Simulation summary

r2SCAN meta-GGA gives a regular Si-O bond in the near-interface region of SiO₂ on the (001) surface of Si₀.₇₅Ge₀.₂₅ strained to Si (0.8 Å into the amorphous SiO2 from interface 1, total charge 0, reaction: Si-O + NH3 → Si-NH2 + H-O) (remark: one path at one site in one model; may include a change elsewhere in the stack; not checked against measurements) an E_a (forward) of 2.32 eV, a reverse barrier of 0.39 eV and a reaction energy (negative = exothermic) of 1.93 eV.

HISS predicts that the •Si≡O3 defect near the SiO₂/Si(110) interface (4.3 Å into the amorphous SiO2 from interface 2, total charge 0, reaction: Si-H + HCl → Si-Cl + H2) (remark: one path at one site in one model; the reactants have a lower arrangement; not checked against measurements) has an E_a (forward) of 1.20 eV and a reaction energy (negative = exothermic) of -1.50 eV.

HSE06 hybrid DFT predicts that a Si dangling bond (backed by two Si and one Ge, a centre of the Pb family) near the interface of SiO₂ on Si₀.₅Ge₀.₅(001) strained to the silicon lattice (0.9 Å into the Si0.5Ge0.5 from interface 1, total charge 0, reaction: Si• + HF → Si-F + H) (remark: one path at one site in one model; the released atom ends up bonded, not free; an end point may not be fully relaxed; more than one step, with one saddle converged; not checked against measurements) has an E_a (forward) of 1.39 eV.

HSE06 hybrid DFT predicts that an As dangling bond (backed by one Al, one Ga and one In) near the interface of Al2O3 on As-terminated In0.5Ga0.5As(001) (1.0 Å into the In0.5Ga0.5As from interface 2, the lower As-terminated (001) face of In0.5Ga0.5As against Al2O3, total charge 0, reaction: As-H + HCl → As-Cl + H2) (remark: one path at one site in one model; an end point may not be fully relaxed; the climb out of an intermediate well exceeds this barrier; more than one step, with one saddle converged; not checked against measurements) has an E_a (forward) of 0.14 eV.